Calculated properties

crystal, space group, functional, shear modulus μ [GPa], Young's modulus [GPa], experiment
Sm2Rh3Ge, R-3m, r²SCAN, 50, 135, -
BiInO2, P6_3/mmc, r²SCAN+rVV10, 42, 113, -
Zn4Se3S, R3m, r²SCAN+rVV10, 31, 81, -
CsPbLaF6, Imm2, r²SCAN, 11, 31, -
Li2Fe3F8, P-1, r²SCAN+U, 27, 72, -
GeO2, I-42d, r²SCAN, 19, 47, "GeO2 (amorphous): Young's modulus = 43.1 GPa; GeO2 (tetragonal, P42/mnm): shear modulus = 150 GPa (isotropic average)"
Ag2AlBSe4, I-4, r²SCAN+rVV10, 11, 32, -
NdFe5Ga7, Imm2, r²SCAN, 65, 164, -
In3SbTe3, I4_132, r²SCAN+rVV10, 16, 43, -
BiZnO3, R3, r²SCAN+rVV10, 38, 104, -
InAsSe, Pnma, r²SCAN+rVV10, 18, 45, -
Ag2SiO3, Cmc2_1, r²SCAN, 24, 66, -
Ag2GeS3, Cmc2_1, r²SCAN, 14, 40, -
ilmenite-type NaBiO3, -, r²SCAN+U, 32, 82, -
NiV2O6, C2/m, r²SCAN+U, 41, 101, -
Cr(BF4)F, C2/c, r²SCAN+U, 7, 17, -